Crystal	Space group	Case	Functional	Remark	Result
AsS2	P-3m1	-	DFT-LDA	-	density of states N(E) averaged over approximately EF ± 0.2 eV 0.421 states/eV per atom; ⟨vF⟩ 5.292 10⁵ m/s; ΔE relative to C2/m 60.77 meV/atom
ordered Nb₂W₂.₅Mo₀.₅	No. 123	-	DFT (PBEsol)	-	density of states N(E) averaged over approximately EF ± 0.2 eV 0.490 states/eV per atom
RuNi2Cu3	Pm	-1% biaxial strain in the (010) plane	DFT (PBEsol)	-	density of states N(E) averaged over approximately EF ± 0.2 eV 1.015 states/eV per atom; total energy per atom referenced to zero strain 2.801 meV/atom; mean in-plane stress (negative in compression) -4.086 GPa
Au₂CaGa₂Sr	No. 164	-3% uniaxial strain parallel to [0001]	rSCAN	doubtful: the k-mesh, or the interpolation on it, may be too coarse	density of states N(E) averaged over approximately EF ± 0.2 eV 0.520 states/eV per atom
Nb₂Ru₃Ti₃	No. 65	-	v2-sregTM	-	density of states N(E) averaged over approximately EF ± 0.2 eV 0.732 states/eV per atom
AlFe₃Mn₄	No. 71	-	DFT (PBEsol)	doubtful	density of states N(E) averaged over approximately EF ± 0.2 eV 0.830 states/eV per atom; degree of spin polarisation around EF 41.28 %; highest spin magnetic moment among all atomic sites 2.454 Bohr magnetons
AgF₆Zr	No. 225	-	MVS	-	density of states N(E) averaged over approximately EF ± 0.2 eV 0.747 states/eV per atom
MnFeRhGe	F-43m	-2.4% biaxial strain in the (111) plane, other dimensions held	HISS	doubtful: the run may have ended in a false, metastable or unconverged electronic or spin state	density of states N(E) averaged over approximately EF ± 0.2 eV 0.380 states/eV per atom; degree of spin polarisation around EF -46.90 %; highest spin magnetic moment among all atomic sites 3.872 Bohr magnetons